Simulation summary

Crystal & Space group & Functional & Formation energy [eV/atom] \\
\hline
Fe3ZnC & R-3m & DFT (r2SCAN) & 0.09 \\
SeSi$_4$Te$_3$ & P2/c & r2SCAN+rVV10 & 0.23 \\
I$_8$PbTl$_6$ & Fm$\bar{3}$m & r2SCAN+rVV10 & -0.70 \\
Bi$_{24}$Ga$_7$O$_{48}$Tl & Cm & r2SCANh & -1.35 \\
CrK$_3$O$_8$ & I$\bar{4}$2m & DFT (r2SCAN) & -1.27 \\
YBi23Ge2O40 & P1 & r2SCANh & -1.42 \\
Co$_6$Fe$_5$Ga & Immm & OFR2 & -0.15 \\
BiHf & P4/nmm & r2SCAN+rVV10 & -0.25 \\